Simulation summary

## gas-phase formation of RhCl₄F₂ and HF from RhCl₃F₃ and HCl by protonolysis
ωB97X-D3(BJ) results
remark: a ground state's spin is unsure; a species has a lower, rearranged form
R_Rh–F (reacting bond in reactant 1): 1.86 Å
Mayer bond order in reactant 1 of the Rh–F bond involved in the reaction: 0.82
q_Hirshfeld(Rh) in the first reactant: 0.69 e

## exit-channel complex of the protolysis RhF₆(g) + HCOOH(g) → Rh(HCOO)F₅(g) + HF(g), multiplicity = 4
ωB97X-D3(BJ) results
Rh–F distance (bond broken in the reaction): 3.59 Å
Mayer bond order for the rhodium–fluorine bond that undergoes cleavage in the reaction: 0.00
H–O distance (bond broken in the reaction): 2.83 Å
Mayer bond order for the hydrogen–oxygen bond that undergoes cleavage in the reaction: 0.00
distance between the Rh and O atoms that become bonded in the reaction: 2.06 Å
Rh-O MBO (bond formed on reaction): 0.48